First-principles data

- monoclinic CoAuZn6 (space group C2/m): r²SCAN formation energy -0.04 eV/atom
- Sr2Rh12As7 (space group P-6): r²SCAN formation energy -0.68 eV/atom
- YbCo3P2 (space group Pmmn): r²SCAN formation energy -0.82 eV/atom
- tetragonal KNaNbOF5 (space group P4/nmm): r²SCAN formation energy -3.24 eV/atom